Computed values

A K-on-Zn substitution in cubic zinc sulfide was studied in r2SCAN, where its dNN(K–S) at q = +1 equals 2.88 angstrom, its distance of the K atom from the lattice site, charge +1 equals 1.10 angstrom, its dNN(K–S) at q = 0 equals 2.70 angstrom and its distance of the K atom from the lattice site, charge 0 equals 0.90 angstrom.

Within DD-RSH-CAM, a K-on-Mo substitution in rhombohedral molybdenum disulfide is found to have a dNN(K–S) at q = 0 of 2.62 angstrom, a distance of the K atom from the lattice site, charge 0 of 0.86 angstrom, a dNN(K–S) at q = -1 of 2.70 angstrom, a distance of the K atom from the lattice site, charge -1 of 0.11 angstrom, a dNN(K–S) at q = -2 of 2.68 angstrom and a distance of the K atom from the lattice site, charge -2 of 0.20 angstrom.